First-principles data

compound & system & theory & Si-H distance at the transition state (a bond that the reaction forms, shorter of two) [Å] & Si-H distance at the transition state (a bond that the reaction forms, longer of two) [Å] & H–H distance at the saddle point, bond broken by the reaction [Å] & Si–Si distance at the saddle point, bond broken by the reaction [Å] & lower-bound estimate of the imaginary harmonic frequency at the transition state [cm-1] \\
\hline
Si(100) 2×1 with both atoms of every dimer bearing one H & etch step (*Si)2(*SiH)SiH + H2(g) → (*Si)(*SiH)SiH2 + *SiH (H2 breaking the Si-Si back bond), 1.18 nm² surface cell & r²SCAN+rVV10 & 1.67 & 1.75 & 1.26 & 2.71 & 1142 \\